{"formula": "H interstitial near the o-Hf0.5Zr0.5O2(100)/a-SiO2 interface", "case": "6.2 Å into the orthorhombic Hf0.5Zr0.5O2 from interface 2, bonded to 1 O at charge +1, bonded to 1 Hf + 1 Zr at charge -1", "xc": "HISS", "remark": "one site in one model; its depth differs with its charge; the same calculation in HSE06 missed its lab check", "E(+1/-1) − Ev, orthorhombic Hf0.5Zr0.5O2 [eV]": 4.56}